DFT results

According to HISS, a (110) film of Ti2NbRu3 (about 9 Å thick ({110} on the underlying cubic axes)) has a density of states within about 0.2 eV of the Fermi energy of 0.433 states/eV per atom.
According to HISS, a (0001)-oriented slab of Ru2Co5 (about 14 Å thick ({111} on the underlying cubic axes), with Ir for the outermost Ru) has a density of states within about 0.2 eV of the Fermi energy of 0.257 states/eV per atom, a spin polarization P close to the Fermi level of -16.67 % and a largest on-site spin moment of 2.210 μ_B.